Computed values

Ti₂WO₆, film, in (10-10) orientation,, about 13 Å thick (on the ordered crystal's own axes), with V for the outermost Ti by HSE -> work function 3.22 eV
Fe₂ZrBa₃O₉ (space group P-3m1), point defect K(Ba) (site 2 of 2), 1 in 9 by MS1 (remark: doubtful: the cells may differ in a second way, such as a distortion that only some of them made, so their differences needn't come from the stated change) -> largest spin moment on one atom 3.943 μB